Computed values

the gas-phase dissociative electron attachment e⁻ + HfCl3(OSiMe3) → HfCl2(OSiMe3)⁻ + Cl / B2GP-PLYP-D3(BJ)//ωB97X-D3(BJ) (remark: not checked against measurements) / thermochemical onset at 0 K 4.29 eV
amorphous In-Ga-Zn oxide (In:Ga:Zn = 2:2:1), H atom (of a hydroxyl; nearest O at 0.991 and 1.64 Å; its O has Zn at 1.92 Å (which has 4 O), In at 2.06 Å (5 O)) at interstitial H (charge -1; as a hydroxyl; nearest metals Zn at 2.4 Å, Ga at 2.5 Å, In at 2.5 Å, In at 3.0 Å and Ga at 3.2 Å) / r²SCAN (remark: such values missed their lab check, which had only other elements; a learned potential made the glass; it may ionize in a larger cell; metals trap two of the electrons, and in HSE06 such forms are almost never as stable as charge +1) / ²H quadrupolar coupling constant (C_Q) 0.208 MHz / electric field gradient asymmetry parameter 0.09
NH adsorbed on the clean RuAl(110) surface, molecular adsorption, coverage 1.00 nm⁻² / rev-vdW-DF2 (remark: the same calculation in r2SCAN+rVV10 missed its lab check) / E_ads (negative for stable adsorption) -5.15 eV
underdense amorphous InGaZnO₄ of density 5.24 g/cm³, O atom (neighbours Ga at 1.83 Å (which has 4 O), Zn at 1.88 Å (3 O), Zn at 1.90 Å (3 O); 3.32 Å from the defect) at an O vacancy holding one H (charge +1; as H on metal; the missing O was bonded to 1 In and 2 Zn; nearest metals Zn at 1.8 Å, In at 2.2 Å, Zn at 2.9 Å, Ga at 3.1 Å and Ga at 3.2 Å) / HSE06 ΔSCF on r²SCAN geometries (remark: not checked against measurements; a learned potential made the glass; without the cell's charged background, about 0.2 eV higher per unit of positive charge) / ΔBE(O 1s) relative to the O mean in the defect-free film 0.94 eV
a-Si₃N₄ with 4.3 NH₂/nm² and 4.3 NH/nm², reaction N-H* + MoCl5 → N-MoCl4* + HCl at a full inhibitor layer of benzotriazole (bound by benzotriazole + NH2* → C6H4N3* + NH3; 3.4 per nm²), less one molecule per cell,, 1.16 nm² of surface per supercell / optB88-vdW//r²SCAN+rVV10 (remark: not checked against measurements; its edge-sharing tetrahedra may be unusually reactive; one patch of a glass that a learned potential made; the slab has a lower form) / reaction energy from the separated reactants to the separated products -0.29 eV
4H-silicon carbide, antisite Si on the C sublattice (SiC), 4H polytype, charge 0, C3v symmetry, local vibrational mode: the 2nd highest of 2, 2-fold degenerate, in a phonon gap / r²SCAN / mode kinetic energy fraction on the defect Si 0.44 / modal kinetic energy fraction (one Si at 2.15 Å from the defect Si) 0.15 / fraction of the mode's kinetic energy on one Si atom 2.14 Å from the defect Si (larger fraction of 2 such atoms) 0.14 / kinetic energy distribution (KED) fraction of the mode for Si at 2.14 Å from the defect Si (lower-share atom of 2) 0.11
a shorted capacitor of tetragonal (P4mm) KNbO3 (001) between Co-ended CoAl(001) electrodes, 17 cation planes thick, ending in KO, CsCl-type CoAl strained to fit the film, abrupt single-domain model / r²SCAN+rVV10 (remark: not checked against measurements) / mid-film ε⊥ (vs. bulk clamped to the film's in-plane lattice) -0.9 % / mean out-of-plane polar cation–anion displacement δz in the bulk crystal 0.14 Å
Ca₅Au₄ (P2₁/c), crystal structure from r2SCAN, cell edges c, a, b in order of increasing length / r²SCAN + Boltzmann transport with a constant relaxation time (remark: this method missed its lab check on Hall coefficients for a constant mean free path) / ordinary RH at 295 K (low-field limit, directional average, negative if electron-like) -3.15 ×10⁻¹⁰ m³/C
Si(111):Cl with one Cl per top Si, etch step H(g) → H (on the site's own Si), with the surface's Si-Si (the named bond) parted (the first reaction of H• near the Si-Si back bond of (*Si)2SiCl2; once the site has reacted with 1 Cl2), periodic surface cell, 1.15 nm² in area / r²SCAN+rVV10 (remark: not checked against measurements; an adsorbed atom starts beneath the surface; includes the strain of a crowded layer) / ΔE_ads before reaction (negative if bound) -0.06 eV
adlayer of NH on the Si termination of CoSi₂(111), slab area 1.12 × 10⁻¹⁴ cm² per cell / optB88-vdW//rev-vdW-DF2 (remark: not checked against measurements) / average formation energy per adsorbed species at 0.9 per square nanometre, relative to NH₃ and H₂ in the gas phase 0.21 eV
monoclinic ZrO2 (P21/c), Ir on Zr's site / r²SCAN (remark: the spin is unsure) / number of unpaired electrons in the +3 charge state 2 / number of unpaired electrons in the +2 charge state 3 / number of unpaired electrons in the 0 charge state 1 / number of unpaired electrons in the -1 charge state 0.0 / number of unpaired electrons in the -3 charge state 0.0 / local magnetic moment on the Ir atom in charge state +3, within its PAW sphere 0.91 μ_B
HF-facilitated reaction of water with Si(SiH₃)(OH)₂-SiH₃ (a silicon cluster model) that breaks the Si–Si bond in aqueous solution, extra explicit H2O: 3, etchant: 1 mol/L, pathway: direct, no adduct / B3LYP-D4/C-PCM (remark: this method missed its lab check) / free energy difference at 25 °C between the two points that fix the ωB97M-V barrier (upper minus lower) 108.8 kJ/mol
vapor-phase elimination of atomic Cl from WOCl₃ to give WOCl₂ / r²SCAN-D4//ωB97X-D3(BJ) (remark: not checked against measurements; a ground state's spin is unsure) / BDE(0 K) 3.92 eV
the gas-phase reaction SiCl3(NEtMe) → SiCl3 + NEtMe / CCSD(T)//PBE0-D3(BJ) (remark: not checked against measurements) / bond dissociation enthalpy, ΔH_298 411.3 kJ/mol
Cl substituting for Si at the coincidence interface of C54 TiSi2(001) with Ti-terminated TiN(111), interfacial area of 1.38 nm² per solute, 7:19 surface-cell matching, rotated 4.2°, strains of -3.1% and -3.6% applied to TiN, a the shortest and c the longest lattice axis / RPBE (remark: the same calculation in r2SCAN missed its lab check; an idealized interface, with no sites tried inside the TiN; the host has moments that may be an artifact; the interface was relaxed in a higher electronic state; the fracture surfaces are metastable; the conductor would break within itself first) / Rice-Wang strengthening energy per solute atom (positive = strengthening, negative = embrittling), solute remaining on the TiN surface -2.90 eV
gaseous RuH(CO)4⁻, singlet, anion of: tetracarbonylhydridoruthenium / ωB97X-D3(BJ) / Hirshfeld charge of the ruthenium atom 0.07 e / Hirshfeld charge of the hydrogen atom -0.12 e / lowest carbonyl ligand Hirshfeld charge q(CO) -0.25 e / most positive Hirshfeld charge on a single CO ligand -0.20 e